Calculated properties

r2SCAN run on Ge5Sn (P3m1), V_Ge (q = 0) defect (site 2 of 10), supercell size: 48 atoms finished: mean radial displacement of the defect's first coordination shell (positive outward) = -0.137 Å, displacement d_max of the most displaced host atom = 0.344 Å
PBEsol run on PtSiZr (P63mc), V_Pt (q = 0) defect, relative to the pure elements, supercell of 36 atoms finished: E_form = 2.62 eV
PBEsol run on Al3B4GaN8 (Cm), O_N defect (site 3 of 8), sublattice concentration 1/16 finished: calculated energy gap between occupied and unoccupied states = 0.000 eV
HSE06 run on Ba2MgBi2 (Ibam) finished: enthalpy of formation = -0.99 eV per atom
r2SCAN run on BiLa3O (R-3m), H_O defect, sublattice concentration 1/9 finished: substitution energy = 5.29 eV
PBEsol run on Mg7Sn (I4/mmm) finished: B_0 = 41 GPa
HSE12s run on AlBa12Zn2 (I4/m) finished: mean atomic volume = 53.1 A^3/atom
BLYP run on G-phase Al12Mn, Tl_Al defect, doped with 4.17% thallium finished: electronic density of states near the Fermi level (within about 0.4 eV) = 0.360 states/eV per atom
PBEsol run on AsCuLiNa (Ama2) finished: mean atomic volume = 18.3 A^3/atom
r2SCAN run on BaCl2H2O7 (C2/c), Te_Cl defect, sublattice concentration 1/4 finished: substitution energy = -1.90 eV
r2SCAN+D3(BJ)-ATM run on Al12NbZr3 (P4mm), Zn_Al defect (site 2 of 8), sublattice concentration 1/24 finished: electronic density of states near the Fermi level (within about 0.4 eV) = 0.270 states/eV per atom
PET-OMat-S (machine-learned potential) run on Bi3Te2Se (P-3m1), neutral Se vacancy, 36-atom cell, from the pure elements (remark: doubtful: it includes the strain energy of another functional's geometry) finished: E_form = 1.97 eV
rVV10 run on CoC4N2H8O4 (C2/m), isolated sheet, 1-layer-thick film finished: enthalpy of formation = -0.52 eV per atom
LDA run on Ge2Te3 (11-20) (R-3m), 10.1 Å slab finished: work function φ = 5.08 eV
r2SCAN+SOC run on HfN4NbTi2 (P4mm), B_N defect (next to 1 Hf, 4 Nb and 1 Ti), sublattice concentration 1/16 finished: electronic density of states near the Fermi level (within about 0.4 eV) = 0.393 states/eV per atom
PBEsol run on ScHf5C6 (C2/m), V substituting for Hf (site 1 of 3), 1 in 20 finished: electronic density of states near the Fermi level (within about 0.4 eV) = 0.209 states/eV per atom